{"formula": "trigonal Hg2PdCu3", "sg": "P-3m1, #164", "xc": "vdW-DF-cx", "remark": "doubtful: it includes the strain energy of another functional's geometry", "enthalpy of mixing ΔH_mix from the Pm-3m end members PdCu and HgCu [meV/atom]": -38.54}